Simulation summary

We ran LDA on r2SCAN+rVV10 geometries on a free-standing (001) film of 6 cation layers cut from polar orthorhombic (Pca21) Hf0.5Zr0.5O2 (polar axis c, Hf and Zr in alternate planes, with 1 × (O²⁻ added on the positive face and O²⁻ taken off on the negative face) per 26 Å² cell, faces named by its polarization as cut) (remark: not checked against measurements; the film left that phase as it relaxed, and what it became depends on the search) and found that its slab energy in excess of the bulk crystal divided by the total area of both surfaces is 1.731 J/m2, its energy with respect to the bulk monoclinic (P21/c) phase is 520.1 meV per cation and its ΔE_vac (P+ surface minus P− surface) is 0.00 eV.

When a free-standing ZrO2 slab (parent phase: polar orthorhombic Pca21, orientation: (001), cation layers: 6) (polar axis ∥ c, HCl coverage of 1 per 27 Å² cell on each face, face signs from as-cut P) is calculated with r2SCAN+rVV10 (remark: not checked against measurements; the film left that phase as it relaxed, and what it became depends on the search), the surface excess energy per unit area relative to the parent crystal and gaseous HCl at 0 K, averaged over both sides is 0.777 J/m2 and the energy above the monoclinic bulk (space group P21/c), with HCl referenced to the free molecule at 0 K is 250.4 meV per cation.

When a free-standing HfO2 slab (parent phase: polar orthorhombic Pca21, orientation: (111), cation layers: 5) (bulk P ∥ c, 1×2 cell, 3 × [OH⁻(ads) on the +P face, H⁺(ads) on the −P face] per 90 Å² cell) is calculated with one-shot HSE06 on r2SCAN+rVV10 orbitals and geometries (remark: not checked against measurements; includes the effect of the field from its faces' net charge), the surface excess energy per unit area relative to the parent crystal and gaseous H2O at 0 K, averaged over both sides is 0.930 J/m2, the energy above the monoclinic bulk (space group P21/c), with H2O referenced to the free molecule at 0 K is 332.6 meV per cation and the H2O uptake energy of the bare film, normalised to the number of charge pairs placed on its faces (negative if favourable) is -1.595 eV.